Calculated properties

## orthorhombic Hf0.5Zr0.5O2 capacitor with TiN(111) electrodes and an excess of 5.6 oxygen atoms per nm², O atom (bonded to 1 Hf at 2.03 Å and 3 Ti at 2.12 to 2.15 Å; 3.1 Å from the defect's centre; 1.2 Å outside the electrode's outer plane that the polarization points towards) at Al on Hf's site (3.1 Å into the orthorhombic Hf0.5Zr0.5O2 from the electrode's outer plane that the polarization points towards) in a stack
r²SCAN ΔSCF results
remark: atoms' shifts narrowly missed their lab check; one small model of the interface; the oxide has a head-to-head domain wall; the oxide's binding energies are probably too high
O 1s CEBE (zero at E_F, scale calibrated to one measured line): 531.43 eV

## H interstitial in an amorphous Ga-Zn mixed oxide (Ga:Zn = 5:1 by moles of metal), 174-atom cell, configuration 7
HISS + transition-state theory with r²SCAN prefactors results
remark: a learned potential made the glass; the activation energy is too high, to judge by measurements
log10 of the defect diffusion coefficient in cm²/s for charge state +1 at 100 °C: -19.6
log10 of the defect diffusion coefficient in cm²/s for charge state +1 at 200 °C: -15.8
log10 of the defect diffusion coefficient in cm²/s for charge state +1 at 300 °C: -13.2
log10 of the defect diffusion coefficient in cm²/s for charge state +1 at 400 °C: -11.4

## CH3CHCH adsorbed on Al-terminated γ-TiAl(110)
rev-vdW-DF2 results
remark: this method missed its lab check
E_f (vs. CH4(g), H2(g)): 2.42 eV

## zinc-blende boron phosphide, N-for-P substitution, electrically neutral
DFT-HSE06 results
isotropic on-site force constant of N: 20.4 eV/Å²